Simulation summary

RuPdPt6 in #123
functional: r2SCAN meta-GGA
N(EF) with SOC: 1.43 per eV per atom

ZrIr2Zn in #225
functional: r2SCAN meta-GGA
CIELAB lightness: 75
color coordinate a*: 17
CIE 1976 b* coordinate: 2
C*: 17

LaNi5Si3 in #63
functional: r2SCAN meta-GGA
bandwidth of hyperbolic dispersion: 0.00 eV
mean imaginary part of the interband dielectric function from 800 to 2500 nm: 39

C5H6ClCrNO3 in #9
functional: r2SCAN+rVV10
nitrogen electric field gradient (Vzz): 1.76 ×10²¹ V/m²
EFG asymmetry parameter η at the N site: 0.08
magnitude of e²qQ/h at the N site: 0.870 MHz
highest N NQR frequency: 0.670 MHz
chromium electric field gradient (Vzz): 6.19 ×10²¹ V/m²
EFG asymmetry parameter η at the Cr site: 0.12

La2GdV2N6 in #139
functional: r2SCAN meta-GGA
total magnetic moment per atom: 0.0 μ_B/atom

Sr3NbAs3O in #62
functional: r2SCAN+rVV10
ΔEf: -1.7 eV atom⁻¹

ordered ZnTe0.5S0.5 in #115
functional: r2SCAN meta-GGA
mean Bader charge on zinc atoms: 0.79 e
mean Bader charge on tellurium atoms: -0.61 e
mean Bader charge on sulfur atoms: -0.96 e

Cs3CrF7 in #55
functional: r2SCAN+U shifted to the HSE06 gap
refractive index n along [100] at λ = 589 nm: 1.58
n (E ∥ b, λ = 589 nm): 1.58
index of refraction for c-polarized light (589 nm): 1.59

Mg6ZnIn12 in #148
functional: r2SCAN meta-GGA
mean atomic volume: 24 Å³/atom

Ag(C2H6N2S)(CN) in P-1
functional: r2SCAN+rVV10
mass density: 2.39 g cm⁻³

Ag4Au3Ga2 in C2/m
functional: r2SCAN meta-GGA
mean atomic volume: 17 Å³/atom

Mg7Sb in Fm-3m
functional: r2SCAN meta-GGA
antimony electric field gradient (Vzz): 0.00 ×10²¹ V/m²